Computed values

* ScHfMo₄ in F4̄3m, #216, niobium replacing molybdenum (Nb(Mo)), substitution level 1/16: r²SCAN cell length a 7.573 Å, average nearest-neighbor distance at the 6-coordinate dopant site 2.705 Å, ΔV/V (per-atom volumes) 0.667 %
* ordered In₀.₈Al₀.₂As₀.₂Sb₀.₈ in Imm2, #44: GGA-PBEsol frequency of the lowest Γ-point optical mode (negative values denote imaginary frequencies) 33.25 cm^-1
* Y₃Au₂Ge₄ in C2/m, #12: r²SCAN average volume per atom 21 Å^3/atom
* Tl₂PtCl₄Br₂ in I4/mmm, #139, antimony replacing platinum (Sb(Pt)), substitution level 1/4: HSE computed widest band gap in the vicinity of the Fermi level 1.061 eV, computed ε(lowest unoccupied) − ε(highest occupied) 0.701 eV, net magnetic moment of the simulation cell (spin only) 1 μB, largest on-site spin moment 0.196 μB